First-principles data

Calculations on Cr1 Hf4 N4 V1 (Cm) with v2-sregTM yield a D(E) averaged from about 0.2 eV below to about 0.2 eV above EF of 0.418 states/eV per atom.

Calculations on ordered La3MnIn0.5Ga0.5S7 (P3) ((0001)-layered antiferromagnetic order) with HISS yield a calculated band gap of 3.62 eV.

With AM05, we obtain for Bi1 Cu1 In2 (R3m) a D(E) averaged from about 0.2 eV below to about 0.2 eV above EF of 0.447 states/eV per atom and an average vF of 8.920 10⁵ m/s.

Calculations on Al2 In1 N4 Y1 (P3m1) ((0001) biaxial strain, ε = -1.5%) with AK13 yield an average electronic part of the relative permittivity of 5.253 and a polarization-averaged long-wavelength refractive index of 2.292.

Calculations on Fe4 Re1 V1 (F-43m) ((001) biaxial strain, ε = +2%) with PBEsol yield a ΔE vs. the undeformed cell of 12.58 meV/atom and an average in-plane stress (σxx + σyy)/2 (tensile > 0) of 8.101 GPa.

With PET-MAD-S 1.6+D3(BJ) (machine-learned potential), we obtain for ZrSn2S4Se2 (Cm) a ΔHf of -0.94 eV per atom.

With HSE06+D3(BJ), we obtain for C16H4Cl4N4 (P-1) ((010) biaxial strain, ε = +0.5%) a calculated lowest direct bandgap of 2.286 eV.

With PBEsol, we obtain for ordered Mg0.5Zn0.5SiO3 (P3m1) a ΔHf of -2.11 eV per atom.